tetragonal CmTeCl (#129), at 600 K by r2SCAN+rVV10 -> third-order force as a percentage of the second-order force for classical thermal displacements 23, 100 × τ_4ph⁻¹/τ_total⁻¹ for heat-carrying modes 12, percent of lattice heat conduction due to interband phonon tunneling 7
trigonal LaPdSbO6 (#149) by r2SCAN -> square root of the per-axis mean-square displacement (MSD) of La at 298 K 0.077 angstrom, square root of the per-axis mean-square displacement (MSD) of Pd at 298 K 0.061 angstrom, square root of the per-axis mean-square displacement (MSD) of Sb at 298 K 0.063 angstrom, square root of the per-axis mean-square displacement (MSD) of O at 298 K 0.087 angstrom
paraelectric SbSI (Pnma) by r2SCAN+rVV10 -> Kurtz–Perry effective second-harmonic generation coefficient dKP 0.00 pm/V, largest nonlinear optical coefficient d with fundamental and second harmonic polarised in the same direction 0.00 pm/V
cubic Li2IrIn (#216) by r2SCAN+SOC (remark: The undoped crystal's own electrons and holes change the coefficient by 10 μV/K or more up to 10²¹ per cm³ at 300 K, up to 10²¹ at 600 K and up to 10²¹ at 900 K, and the second set's often at heavier doping and lower temperature too. Those values, of which some even have their sign reversed, hang on the overlap, and on giving electrons and holes the same relaxation time. HSE06 gives these bands no gap) -> S (undoped, τ ∝ 1/DOS, 300 K) -8 μV/K, S (undoped, τ ∝ 1/DOS, 600 K) -15 μV/K, S (undoped, τ ∝ 1/DOS, 900 K) -21 μV/K
rhombohedral TlScTe2 (#166), at 300 K by r2SCAN+rVV10 -> ω at 50% κph accumulation (100 nm grains) 38 1/cm, ω at 90% κph accumulation (100 nm grains) 188 1/cm
orthorhombic NiSO4 (#31) by r2SCAN+U -> square root of the per-axis mean-square displacement (MSD) of Ni at 0 K 0.042 angstrom, square root of the per-axis mean-square displacement (MSD) of S at 0 K 0.039 angstrom, square root of the per-axis mean-square displacement (MSD) of O at 0 K 0.056 angstrom
triclinic AgP15 (#2), conduction-band electrons by r2SCAN+SOC (remark: The undoped crystal's own electrons and holes change the coefficient by 10 μV/K or more up to 10¹⁸ per cm³ at 900 K, and the second set's often at heavier doping and lower temperature too. Those values hang on the gap, and on giving electrons and holes the same relaxation time. r2SCAN usually makes a gap too narrow. HSE06 gives these bands a gap of 1.64 eV) -> Seebeck coefficient α for a doping density of 1e+18/cm³ at 900 K -641 μV/K, Seebeck coefficient α for a doping density of 1e+19/cm³ at 900 K -512 μV/K, Seebeck coefficient α for a doping density of 1e+20/cm³ at 900 K -319 μV/K, Seebeck coefficient α for a doping density of 1e+21/cm³ at 900 K -143 μV/K
tetragonal BaHfN2 (#129), conduction-band electrons by HSE06+SOC -> max. power factor/τ (T = 300 K) 7.0 ×10¹⁰ W/(m K² s), max. power factor/τ (T = 600 K) 18 ×10¹⁰ W/(m K² s), max. power factor/τ (T = 900 K) 36 ×10¹⁰ W/(m K² s)